{"formula": "triclinic CdC7H2O6·3H2O", "sg": "P1, no. 1", "xc": "DFT-r2SCAN", "remark": "signs depend on the cell's orientation", "electro-optic coefficient r43 [pm/V]": 0.73, "electro-optic coefficient r21 [pm/V]": 0.55, "electro-optic coefficient r61 [pm/V]": -0.40, "electro-optic coefficient r62 [pm/V]": -0.40, "electro-optic coefficient r11 [pm/V]": 0.31, "electro-optic coefficient r41 [pm/V]": 0.30}